* tetragonal In₂AgAsS₂ (I4̄m2, No. 119), As-on-S antisite (As(S)), at the chemical potential limit most favorable to the defect: r²SCAN+rVV10 with HSE06 band edges (remark: further charges may be stable) formation energy with Fermi level in mid gap 0.62 eV
* monoclinic ordered Hf₀.₅Zr₀.₅O₂ (Pc, No. 7), oxygen–zirconium divacancy (V(O)–V(Zr)), compositionally ordered alloy: PBE0 (remark: the host may rearrange around v_O–v_Zr(+1); the host may rearrange around v_O–v_Zr(0)) transition level above valence band (+1/0) 1.74 eV
* anatase TiO₂ (I4₁/amd, No. 141), Mg at the Ti position neighboring N at the O position (Mg(Ti)–N(O)): r2SCAN transition level above valence band (+2/0) 1.56 eV, transition level above valence band (0/-3) 1.62 eV
* triclinic ordered Hf₀.₅Ti₀.₅O₂ (P1̄, No. 2), vanadium at the Hf position: r²SCAN with HSE06 band edges (remark: further charges may be stable) transition level above valence band (+1/0) 2.43 eV, transition level below conduction band (+1/0) 2.48 eV, transition level above valence band (0/-1) 2.85 eV, transition level below conduction band (0/-1) 2.06 eV, transition level above valence band (-1/-2) 3.94 eV, transition level below conduction band (-1/-2) 0.98 eV